Computed values

Q: What does G0W0@ωB97X-D3(BJ)//ωB97X-D3(BJ) give for gaseous Sc(SMe)3 (name: tris(methanethiolato)scandium) (remark: not checked against measurements)?
A: The binding energy of the occupied level numbered 1 from the HOMO, degenerate sets counted once is 9.1 eV, the binding energy of the occupied level numbered 2 from the HOMO, degenerate sets counted once is 9.6 eV, the binding energy of the occupied level numbered 3 from the HOMO, degenerate sets counted once is 9.8 eV, the binding energy of the occupied level numbered 4 from the HOMO, degenerate sets counted once is 10.1 eV, the binding energy of the occupied level numbered 5 from the HOMO, degenerate sets counted once is 12.5 eV and the binding energy of the occupied level numbered 6 from the HOMO, degenerate sets counted once is 12.9 eV.

Task: estimate the G0W0@ωB97X-D3(BJ)//ωB97X-D3(BJ) result for gaseous W(CO)4(CNMe) (name: tetracarbonyl(methyl isocyanide)tungsten) (remark: not checked against measurements).
Answer: binding energy of the occupied level numbered 1 from the HOMO, degenerate sets counted once 7.3 eV, binding energy of the occupied level numbered 2 from the HOMO, degenerate sets counted once 7.5 eV, binding energy of the occupied level numbered 3 from the HOMO, degenerate sets counted once 13.1 eV, binding energy of the occupied level numbered 4 from the HOMO, degenerate sets counted once 13.1 eV, binding energy of the occupied level numbered 5 from the HOMO, degenerate sets counted once 13.5 eV and binding energy of the occupied level numbered 6 from the HOMO, degenerate sets counted once 14.1 eV

Task: estimate the G0W0@ωB97X-D3(BJ)//ωB97X-D3(BJ) result for gaseous GaH2Cl (name: chlorodihydridogallium).
Answer: binding energy of the occupied level numbered 1 from the HOMO, degenerate sets counted once 11.2 eV

Q: What does G0W0@ωB97X-D3(BJ)//ωB97X-D3(BJ) give for gaseous TiF4(PH3) (name: tetrafluoro(phosphine)titanium) (remark: not checked against measurements)?
A: The binding energy of the occupied level numbered 1 from the HOMO, degenerate sets counted once is 11.6 eV, the binding energy of the occupied level numbered 2 from the HOMO, degenerate sets counted once is 14.5 eV, the binding energy of the occupied level numbered 3 from the HOMO, degenerate sets counted once is 14.8 eV, the binding energy of the occupied level numbered 4 from the HOMO, degenerate sets counted once is 15.0 eV, the binding energy of the occupied level numbered 5 from the HOMO, degenerate sets counted once is 15.3 eV and the binding energy of the occupied level numbered 6 from the HOMO, degenerate sets counted once is 15.9 eV.